First-principles data

1. ZnAlNO (space group Pca21), C substituting for N, 1 in 8: HSE06 substitution energy 4.70 eV
2. Pb2SeTe (space group I41/amd), (100) surface, 6.3 Å film: HSE06 surface energy 0.09 J/m2
3. V2PdAgS4 (space group P-3m1): PBEsol bulk modulus 117 GPa
4. Ca3 N1 (space group P6_3/mcm), O incorporated on the N sublattice (O_N), 1 of 6 replaced: LDA density of states within about 0.4 eV of the Fermi level 0.611 states/eV per atom
5. N3 Nb1 Ta5 (space group R3), Sb incorporated on the Ta sublattice (Sb_Ta) (site 3 of 3), 1 of 20 replaced: PBEsol substitution energy 3.31 eV
6. Ag2 Ge1 Mg1 S4 (space group I-4), Pb incorporated on the Ge sublattice (Pb_Ge), 1 of 5 replaced: r2SCAN lattice constant a 5.771 Å, lattice constant c 10.95 Å, mean distance from the doped site to its 4 nearest neighbours 2.520 Å, change in volume per atom 1.883 %
7. Ag1 Al1 Sc1 Zn1 (space group F-43m): SevenNet-0 (machine-learned potential) lowest optical phonon at the zone centre (negative if imaginary) 100.7 cm⁻¹
8. CoSe, As substituting for Se in a sheet, 1 in 18: HSE06 (remark: doubtful: the cells may differ in a second way, such as a distortion that only some of them made, so their differences needn't come from the stated change) substitution energy 0.28 eV
9. GaAlBi2 (space group R3m): MS-PBEl (remark: doubtful: the k-mesh, or the interpolation on it, may be too coarse) density of states within about 0.4 eV of the Fermi level 0.096 states/eV per atom
10. Ca1 In2 O6 Ti1 (space group R3), neutral Ti on the In site (Ti_In) (site 1 of 2), cell size N_atoms = 40: r2SCAN mean outward shift of the defect site's first shell of neighbours -0.160 Å, largest shift of a host atom 0.241 Å
11. rhombohedral Sb (space group R-3m), Au substituting for Sb, 1.85% Au: HSE12s density of states within about 0.4 eV of the Fermi level 0.193 states/eV per atom
12. B1 S5 Y6 (space group C2/m), (1 0 0) surface plane, 9.4 Å thick film: SG4 density of states within about 0.2 eV of the Fermi level 0.451 states/eV per atom
13. Ba1 Cu1 Ga3 (space group I4mm), neutral Cu-site vacancy (V_Cu), 25 atoms per supercell, pure elements as reference: r2SCAN formation energy 0.76 eV
14. Co2 Ni1 Pd2 (space group I4mm), (1 1 0) surface plane, 3.7 Å thick film: HSE06 (remark: doubtful: it includes the strain energy of another functional's geometry) surface energy 1.41 J/m2
15. Al3 N1 P2 (space group P-4m2): HSE06 computed widest gap near the Fermi level 1.135 eV, computed gap between filled and empty levels 1.135 eV
16. ordered Pd2Al0.5Ga0.5S3 (space group P1): PET-MAD-S 1.6 (machine-learned potential) shear modulus (Hill average) 29.39 GPa, Young's modulus (Hill average) 78.62 GPa, highest zone-centre vibration of the computed cell 465.9 cm⁻¹, energy of mixing from Pd2GaS3 and Pd2AlS3 in the Cm structure 0.454 meV/atom, Poisson's ratio (Hill average) 0.337, longitudinal speed of sound in a polycrystal 4.812 km/s
17. Nb1 O8 Sc1 Si2 (space group I-4), Ga incorporated on the Si sublattice (Ga_Si) (site 2 of 2), 1 of 4 replaced: r2SCAN lattice constant a 4.720 Å, lattice constant c 10.44 Å, mean distance from the doped site to its 4 nearest neighbours 1.838 Å, change in volume per atom 3.027 %
18. Cu2 Ga1 Pt1 Sc4 (space group R-3m), (10-10) surface plane, 4.0 Å thick film: r2SCAN mean distance to the nearest neighbour 2.623 Å, distance between the film's outermost nuclei 2.986 Å, shortest distance between two atoms 2.541 Å
19. Cr1 Mo2 N2 Ta1 (space group P4mm): PBEsol density of states within about 0.4 eV of the Fermi level 0.479 states/eV per atom, spin polarisation near the Fermi level 21.86 %, largest spin moment on one atom 1.799 μB
20. Mo1 Nb1 Te8 V2 (space group Pmm2): r2SCAN+rVV10 (remark: doubtful: the cells may be in different spin or electronic states, so their differences needn't come from the stated change) net magnetic moment 0.22 μB/atom
21. Pt3 S4 Se4 Sn1 (space group Cm), 2D form, 1L: PET-OMat-S+D3(BJ) (machine-learned potential) cleavage energy 0.46 J/m2
22. Au12 Ge1 (space group Im-3), Pd incorporated on the Au sublattice (Pd_Au), 1 of 24 replaced: r2SCAN (remark: doubtful) density of states within about 0.4 eV of the Fermi level 0.348 states/eV per atom
23. wurtzite gallium(III) arsenide, Te incorporated on the Ga sublattice (Te_Ga), 1 of 18 replaced: r2SCAN+D3(BJ) (remark: doubtful: it includes the strain energy of another functional's geometry) substitution energy 3.52 eV
24. Co1 Cu1 In2 (space group P6/mmm): PBEsol+DMFT largest lasting moment of a d shell in the paramagnet 0.823 μB, largest instantaneous moment of a d shell 1.560 μB